First-principles data

Sb/m-HfO$_2$(-111) (single adatom, clean surface), unreacted with the surface by HSE06+D3(BJ)//r2SCAN+rVV10 (remark: the same calculation in r2SCAN+rVV10 missed its lab check) -> binding energy against the free atom (positive if bound) 1.38 eV
oxygen vacancy near the a-Al$_2$O$_3$/a-InGa$_3$Zn$_2$O$_8$ interface, a-InGa$_3$Zn$_2$O$_8$ side, 0.8 Å from interface 2, local coordination 1 Al + 2 Ga, Fermi level at the valence band maximum of a-InGa$_3$Zn$_2$O$_8$, O$_2$ molecule reference by r²SCAN (remark: one site in one model; a lower structure may be missing; not checked against measurements) -> formation energy (charge +2) -0.43 eV
Ir(111)-(2×2) with 0.25 ML of O in fcc sites, surface Ir atom (bonded to H and 9 Ir; 1.2 Å below the adsorbate-free surface's top heavy atom) beside intact adsorbed SiH(NMe2)3, surface coverage 0.98 nm⁻² by r2SCAN+rVV10 (remark: at best metastable, as a reacted form is lower) -> bond length Ir-H 1.70 Å, shortest bond length Ir-Ir 2.72 Å, longest bond length Ir-Ir 2.75 Å
the gas-phase reaction SbH2(vinyl) → SbH2 + vinyl by CCSD(T)//PBE0-D3(BJ) (remark: not checked against measurements) -> bond dissociation enthalpy at 298 K 269.9 kJ/mol
surface reaction NH$_3$_ads → NH$_2$_ads + H_ads on Mo(110) with 1.7 × 10¹⁴ cm⁻² of preadsorbed (CH$_3$)$_3$CN, simulation cell of 1.75 nm² in the surface plane by rev-vdW-DF2 (remark: not checked against measurements) -> reaction energy (each species adsorbed separately) -0.99 eV
CH$_3$CHCH* → CH$_3$CCH* + H* on Co/Si-terminated CoSi(100) by harmonic transition-state theory on RPBE//rev-vdW-DF2 (remark: a much lower path may exist) -> log10 of the forward rate constant in s⁻¹ (200 °C) -2.9, log10 of the forward rate constant in s⁻¹ (300 °C) -0.1, log10 of the forward rate constant in s⁻¹ (400 °C) 1.9, log10 of the backward rate constant in s⁻¹ (300 °C, per site at unit coverages) 6.3
the reaction SiHI3* → SiI3* + H* on Ru/Si-terminated CsCl-type RuSi(110) by optB88-vdW//rev-vdW-DF2 (remark: not checked against measurements) -> reaction energy (each species adsorbed separately) -1.42 eV
isolated oxygen adatom on an unsupported 2H-WS$_2$ monolayer by HSE06 (remark: not checked against measurements) -> binding energy of the free neutral atom to the sheet (positive if bound) 2.90 eV
NiSi (Pnma, no. 62), free-standing [001] nanowire (d = 0.57 nm), longitudinal transport at 300 K, one 12-atom Ni$_6$Si$_6$ unit per period by RPBE on rescaled r2SCAN geometries (remark: not checked against measurements; partly reconstructed from the ideal cut; functionals differ widely on its moments; its moments gain little, and may vanish with more k-points) -> ballistic conductance (Fermi level shifted by -0.2 eV) 1.54 G₀, ballistic conductance (Fermi level shifted by -0.1 eV) 1.19 G₀, ballistic conductance (Fermi level shifted by +0.1 eV) 0.907 G₀, ballistic conductance (Fermi level shifted by +0.2 eV) 0.210 G₀
an N vacancy in a stack of monoclinic ZrO2(010) between TiN(001) electrodes, 4.2 Å inside the electrode from interface 1, at a site bonded to 6 Ti, 9.2×10¹³ per cm² by r²SCAN (remark: one site in one model; not checked against measurements) -> formation energy at the electrode's Fermi level (against N2 molecules) 2.76 eV
Si-doped Σ3 (112)[1-10] symmetric tilt grain boundary of fcc Rh, A = 0.71 nm² per solute by PBEsol (remark: the same calculation in r2SCAN missed its lab check) -> segregation energy from a substitutional site in bulk Rh (negative if bound) (most stable site) -0.43 eV
vacant O site in amorphous Ga–Zn oxide (Ga:Zn = 1:1), simulation cell of 162 atoms, sample ID 3, Fermi level at the conduction band bottom, energies vs. ½O$_2$ by DD-PBE0 (remark: a learned potential made the glass; not checked against measurements) -> lowest formation energy plus long-range migration barrier (charge +2) 5.94 eV